According to r2SCAN-D4/SMD//B3LYP-D4, Si–Si bond rupture in aqueous medium with F⁻ as the etching species (silicon represented by the cluster SiH(SiH3)2–SiH3) (3 further explicit waters, etchant at 1 mol/L, direct path with no adduct) (remark: this method missed its lab check; the change with temperature is unreliable) has a log10 k (Eyring, per bond, k in s⁻¹, 80 °C, 1 M etchant) of -7.3.

At the PBE0-D3(BJ)/SMD//B3LYP-D4 level, the aqueous cleavage of the Si-Sb bond of SiH2(OH)-SbH2 (a cluster model of antimony-doped silicon) by HF (3 further explicit waters, etchant at 1 mol/L, associative path) (remark: this method missed its lab check; the change with temperature is unreliable) shows a log10 k (Eyring, per bond, k in s⁻¹, 80 °C, 1 M etchant) of 3.1.

According to LC-ωPBE-D3(BJ)/SMD//B3LYP-D4, the aqueous oxidation of the Si-Si bond of SiH3-SiH3 (a cluster model of silicon) by H2O2 with H3O⁺ (3 further explicit waters, etchant at 1 mol/L, its parts already together, one-step oxidation) (remark: this method missed its lab check; the change with temperature is unreliable) has a log10 of the pseudo-first-order Eyring rate constant per bond in s⁻¹ at 80 °C and 1 mol/L preassociated etchant of -11.2.

At the PBE0-D3(BJ)/SMD//B3LYP-D4 level, the aqueous cleavage of the Si-N bond of Si(NH2)2-NH in the ring Si(NH2)2NH(SiH2NH)2 (a cluster model of silicon nitride) by OH⁻ (3 further explicit waters, etchant at 1 mol/L, associative path) (remark: this method missed its lab check; the change with temperature is unreliable; ωB97M-V's Si-N barriers are far below those from measured etch rates) shows a log10 k (Eyring, per bond, k in s⁻¹, 80 °C, 1 M etchant) of 1.6.

According to r2SCAN-D4/SMD//B3LYP-D4, Sn–O bond cleavage in Sn(CH3)(OH)2-OSn(OH)2CH3 (tin-oxo photoresist cluster model) by H3PO4 in aqueous solution (3 further explicit waters, etchant at 1 mol/L, a path on which the metal first binds the new group) (remark: this method missed its lab check; the change with temperature is unreliable; the metal has fewer neighbors than in many solids, so may react far more easily than its film; the metal may hold too few waters; ωB97M-V's barriers on metals are below measured ones; forms with a further bridge, which can be much lower, were left out) has a log10 k (Eyring, per bond, k in s⁻¹, 80 °C, 1 M etchant) of 9.3 and a log10 k (Eyring, per bond, k in s⁻¹, 160 °C, 1 M etchant) of 9.8.

At the ωB97M-V/C-PCM//B3LYP-D4 level, the aqueous cleavage of the Si-O bond of Si(OH)2-O in the ring Si(OH)2O(Si(OH)2O) (a cluster model of strained SiO2) by HF2⁻ (3 further explicit waters, etchant at 1 mol/L, associative path) (remark: this method missed its lab check; the change with temperature is unreliable) shows a log10 k (Eyring, per bond, k in s⁻¹, 80 °C, 1 M etchant) of 9.6.

At the ωB97M-V/C-PCM//B3LYP-D4 level, the cleavage of the Si–N bond of the silicon nitride cluster model Si(NH2)2F-NHSiH3 by HF in aqueous solution (6 further explicit waters, etchant at 1 mol/L, associative path) (remark: this method missed its lab check; the change with temperature is unreliable; probably overstates the barrier, as another protonated group would leave first; ωB97M-V's Si-N barriers are far below those from measured etch rates) shows a log10 k (Eyring, per bond, k in s⁻¹, 80 °C, 1 M etchant) of 4.3.

According to LC-ωPBE-D3(BJ)/SMD//B3LYP-D4, the splitting of Hf(OH)3-OHf(OH)3 (model cluster for HfO2) at its Hf–O bond by the HF2⁻ anion together with the NH4⁺ cation in aqueous medium (3 further explicit waters, etchant at 1 mol/L, its parts already together, a path on which the metal first binds the new group) (remark: this method missed its lab check; the change with temperature is unreliable; the metal has fewer neighbors than in many solids, so may react far more easily than its film; the metal may hold too few waters; ωB97M-V's barriers on metals are below measured ones; forms with a further bridge, which can be much lower, were left out) has a log10 of the pseudo-first-order Eyring rate constant per bond in s⁻¹ at 80 °C and 1 mol/L preassociated etchant of 0.4.

At the LC-ωPBE-D3(BJ)/SMD//B3LYP-D4 level, the aqueous cleavage of the Hf-O bond of Hf(OH)3-OSi(OH)3 (a cluster model of a silicate of Hf) by F⁻ (3 further explicit waters, etchant at 1 mol/L, a path on which the metal first binds the new group) (remark: this method missed its lab check; the change with temperature is unreliable; the metal has fewer neighbors than in many solids, so may react far more easily than its film; the metal may hold too few waters; ωB97M-V's barriers on metals are below measured ones; forms with a further bridge, which can be much lower, were left out) shows a log10 k (Eyring, per bond, k in s⁻¹, 80 °C, 1 M etchant) of 5.3.

At the PBE0-D3(BJ)/SMD//B3LYP-D4 level, the wet-etch step in which aqueous OH⁻ breaks the Ge-Sn bond of the GeSn cluster model GeH2(OH)-SnH3 (3 further explicit waters, etchant at 1 mol/L, direct path with no adduct) (remark: this method missed its lab check; the change with temperature is unreliable) shows a log10 k (Eyring, per bond, k in s⁻¹, 80 °C, 1 M etchant) of -0.1.

According to PBE0-D3(BJ)/SMD//B3LYP-D4, the Si–N bond-breaking reaction between OH⁻ and a cluster mimicking silicon nitride (Si(NH2)2(OH)-NHSiH3) under aqueous conditions (3 further explicit waters, etchant at 1 mol/L, associative path) (remark: this method missed its lab check; the change with temperature is unreliable; ωB97M-V's Si-N barriers are far below those from measured etch rates) has a log10 k (Eyring, per bond, k in s⁻¹, 80 °C, 1 M etchant) of 2.7.

At the PBE0-D3(BJ)/SMD//B3LYP-D4 level, the aqueous cleavage of the Si-N bond of Si(OH)3-N(SiH3)2 (a cluster model of silicon nitride) by water (helped by NH4⁺) (3 further explicit waters, etchant at 1 mol/L, associative path) (remark: this method missed its lab check; the change with temperature is unreliable; ωB97M-V's Si-N barriers are far below those from measured etch rates) shows a log10 k (Eyring, per bond, k in s⁻¹, 80 °C, 1 M etchant) of -3.4.

According to r2SCAN-D4/SMD//B3LYP-D4, the aqueous-phase reaction of H3PO4, aided by H3O⁺, with the silicon nitride model compound Si(NHSiH3)2F-NHSiH3 to break the Si–N bond (3 further explicit waters, etchant at 1 mol/L, its parts already together, associative path) (remark: this method missed its lab check; the change with temperature is unreliable; ωB97M-V's Si-N barriers are far below those from measured etch rates) has a log10 of the pseudo-first-order Eyring rate constant per bond in s⁻¹ at 80 °C and 1 mol/L preassociated etchant of 8.0 and a log10 of the pseudo-first-order Eyring rate constant per bond in s⁻¹ at 160 °C and 1 mol/L preassociated etchant of 7.2.

At the LC-ωPBE-D3(BJ)/SMD//B3LYP-D4 level, oxidative attack by aqueous peroxyacetic acid on the Ge–H bond of the Ge model cluster GeH(GeH3)2-H (3 further explicit waters, etchant at 1 mol/L, one-step oxidation) (remark: this method missed its lab check; the change with temperature is unreliable; B3LYP-D4 and ωB97M-V disagree, so the saddle may be misplaced; ωB97M-V's barriers for Ge and SiGe are far above those from measured etch rates) shows a log10 k (Eyring, per bond, k in s⁻¹, 80 °C, 1 M etchant) of -9.7.

According to LC-ωPBE-D3(BJ)/SMD//B3LYP-D4, Ge-Ge cleavage by F⁻(aq) in SiGe modeled as the GeH(GeH3)(SiH3)-GeH3 cluster (3 further explicit waters, etchant at 1 mol/L, direct path with no adduct) (remark: this method missed its lab check; the change with temperature is unreliable; ωB97M-V's barriers for Ge and SiGe are far above those from measured etch rates) has a log10 k (Eyring, per bond, k in s⁻¹, 80 °C, 1 M etchant) of -15.0.

At the r2SCAN-D4/SMD//B3LYP-D4 level, the aqueous cleavage of the Si-Ge bond of Si(OSiH3)3-GeH3 (a cluster model of SiGe under its native oxide) by HF (3 further explicit waters, etchant at 1 mol/L, associative path) (remark: this method missed its lab check; the change with temperature is unreliable; ωB97M-V's barriers for Ge and SiGe are far above those from measured etch rates) shows a log10 k (Eyring, per bond, k in s⁻¹, 80 °C, 1 M etchant) of 0.4.